{"formula": "Sc2KF7", "sg": "Cmmm, orthorhombic", "xc": "HSE06, on the structure from r²SCAN, of the electrons alone, at long wavelengths", "birefringence in HSE06": 0.027, "refractive index in HSE06": 1.477}
{"formula": "BiScSe3", "sg": "P21/m", "xc": "HSE06, on the structure from r²SCAN+rVV10, of the electrons alone, at long wavelengths", "birefringence in HSE06": 0.507, "refractive index in HSE06": 3.100}